Calculated properties

r²SCAN+rVV10 run on La2Se5 (space group Cmcm, orthorhombic) finished: shortest Se–Se distance = 2.90 Å, distance between the nearest lanthanum and selenium atoms = 3.01 Å
r²SCAN run on PrAu2In4 (space group Pnma, orthorhombic) finished: distance between the nearest gold and indium atoms = 2.80 Å, distance between the nearest praseodymium and indium atoms = 3.30 Å
r²SCAN+rVV10 run on CuN2F2 (space group C2/m, monoclinic) finished: shortest N–N distance = 1.09 Å, distance between the nearest copper and fluorine atoms = 1.92 Å
r²SCAN run on ZrMnRu2 (space group P4/mmm, tetragonal) finished: distance between the nearest manganese and ruthenium atoms = 2.72 Å, distance between the nearest zirconium and ruthenium atoms = 2.72 Å
r²SCAN run on FeNi2Pd5 (space group Pbam, orthorhombic) finished: distance between the nearest iron and palladium atoms = 2.60 Å, distance between the nearest nickel and palladium atoms = 2.61 Å
r²SCAN run on Sr3Pt7Ga2 (space group R-3m) finished: distance between the nearest platinum and gallium atoms = 2.53 Å, shortest Pt–Pt distance = 2.78 Å, distance between the nearest strontium and gallium atoms = 3.25 Å, distance between the nearest strontium and platinum atoms = 3.25 Å
r²SCAN run on Sc2PdAl (space group Fm-3m, cubic) finished: distance between the nearest scandium and aluminum atoms = 2.90 Å, distance between the nearest scandium and palladium atoms = 2.90 Å
r²SCAN+U+rVV10 run on CsMn2SbCl8 (space group R32, rhombohedral) finished: distance between the nearest manganese and chlorine atoms = 2.28 Å, distance between the nearest antimony and chlorine atoms = 2.68 Å, distance between the nearest cesium and chlorine atoms = 3.67 Å
r²SCAN run on B2O3 (space group P212121, orthorhombic) finished: distance between the nearest boron and oxygen atoms = 1.36 Å
r²SCAN+U+rVV10 run on Tl4MnI7 (space group P21/m, monoclinic) finished: distance between the nearest manganese and iodine atoms = 2.69 Å, distance between the nearest thallium and iodine atoms = 3.03 Å
r²SCAN run on Sc6Pt2S (space group P21/c) finished: distance between the nearest scandium and sulfur atoms = 2.49 Å, distance between the nearest scandium and platinum atoms = 2.65 Å
r²SCAN run on TiTaNi14 (space group P4/mmm, tetragonal) finished: shortest Ni–Ni distance = 2.46 Å, distance between the nearest tantalum and nickel atoms = 2.51 Å, distance between the nearest titanium and nickel atoms = 2.51 Å
r²SCAN+rVV10 run on HI3O8 (space group P21/c) finished: distance between the nearest hydrogen and oxygen atoms = 1.00 Å, distance between the nearest iodine and oxygen atoms = 1.79 Å
r²SCAN run on CaPaAsO2 (space group I4mm, tetragonal) finished: distance between the nearest protactinium and oxygen atoms = 2.19 Å, distance between the nearest calcium and oxygen atoms = 2.34 Å, distance between the nearest protactinium and arsenic atoms = 3.17 Å
r²SCAN run on Pd4Pt4Zn (space group I4/mmm) finished: shortest Pt–Pt distance = 2.70 Å, distance between the nearest palladium and zinc atoms = 2.71 Å
r²SCAN run on VB3 (space group Amm2, orthorhombic) finished: shortest B–B distance = 1.71 Å, distance between the nearest vanadium and boron atoms = 2.26 Å
r²SCAN run on LiTlZrF6 (space group P-31c) finished: distance between the nearest zirconium and fluorine atoms = 2.02 Å, distance between the nearest lithium and fluorine atoms = 2.04 Å, distance between the nearest thallium and fluorine atoms = 2.81 Å
r²SCAN run on PuP2O7 (space group Pa-3, cubic) finished: distance between the nearest phosphorus and oxygen atoms = 1.51 Å, distance between the nearest plutonium and oxygen atoms = 2.22 Å
r²SCAN+rVV10 run on NaBaAgSnSe4 (space group I-4, tetragonal) finished: distance between the nearest tin and selenium atoms = 2.53 Å, distance between the nearest silver and selenium atoms = 2.68 Å, distance between the nearest sodium and selenium atoms = 2.84 Å, distance between the nearest barium and selenium atoms = 3.44 Å
r²SCAN run on Au4Sn2BiSb (space group I4/mmm, tetragonal) finished: distance between the nearest gold and antimony atoms = 2.82 Å, distance between the nearest gold and bismuth atoms = 2.87 Å, distance between the nearest gold and tin atoms = 2.87 Å
r²SCAN+rVV10 run on SrRhBi2 (space group Immm, orthorhombic) finished: distance between the nearest rhodium and bismuth atoms = 2.71 Å, distance between the nearest strontium and bismuth atoms = 3.30 Å, distance between the nearest strontium and rhodium atoms = 3.55 Å
r²SCAN run on CaTiIr (space group P4/nmm, tetragonal) finished: distance between the nearest titanium and iridium atoms = 2.52 Å, distance between the nearest calcium and iridium atoms = 3.27 Å
r²SCAN run on Ca4Ag3Ge (space group R-3m, rhombohedral) finished: distance between the nearest calcium and silver atoms = 3.10 Å, distance between the nearest calcium and germanium atoms = 3.13 Å
r²SCAN run on LaGaZrO5 (space group C2/c) finished: distance between the nearest gallium and oxygen atoms = 1.84 Å, distance between the nearest zirconium and oxygen atoms = 2.03 Å, distance between the nearest lanthanum and oxygen atoms = 2.34 Å
r²SCAN+rVV10 run on C4H12N2NiO6S2 (space group P21/c, monoclinic) finished: distance between the nearest nitrogen and hydrogen atoms = 1.02 Å, distance between the nearest hydrogen and carbon atoms = 1.09 Å, distance between the nearest oxygen and sulfur atoms = 1.46 Å, distance between the nearest nitrogen and nickel atoms = 2.05 Å
r²SCAN run on Pt2Cu5Au2 (space group C2/m) finished: shortest Cu–Cu distance = 2.56 Å, distance between the nearest copper and gold atoms = 2.58 Å, distance between the nearest platinum and copper atoms = 2.59 Å
r²SCAN run on Ba2MnTiS6 (space group R-3m, rhombohedral) finished: distance between the nearest manganese and sulfur atoms = 2.35 Å, distance between the nearest titanium and sulfur atoms = 2.41 Å, distance between the nearest barium and sulfur atoms = 3.32 Å
r²SCAN run on V4Mo2Ga3C3 (space group C2/c, monoclinic) finished: distance between the nearest vanadium and carbon atoms = 2.01 Å, distance between the nearest molybdenum and carbon atoms = 2.08 Å, distance between the nearest vanadium and gallium atoms = 2.69 Å
r²SCAN+rVV10 run on BaCaAuBi (space group F-43m) finished: distance between the nearest barium and gold atoms = 3.44 Å, distance between the nearest barium and bismuth atoms = 3.44 Å, distance between the nearest calcium and gold atoms = 3.44 Å
r²SCAN run on FeGa2Se2S2 (space group C2, monoclinic) finished: distance between the nearest gallium and sulfur atoms = 2.30 Å, distance between the nearest iron and sulfur atoms = 2.33 Å, distance between the nearest gallium and selenium atoms = 2.40 Å
r²SCAN run on SrAg2Au (space group R3m) finished: shortest Ag–Ag distance = 2.78 Å, distance between the nearest silver and gold atoms = 2.79 Å, distance between the nearest strontium and silver atoms = 3.15 Å
r²SCAN+rVV10 run on Na2Sn(OH)6 (space group R-3, rhombohedral) finished: distance between the nearest oxygen and hydrogen atoms = 0.97 Å, distance between the nearest tin and oxygen atoms = 2.07 Å, distance between the nearest sodium and oxygen atoms = 2.36 Å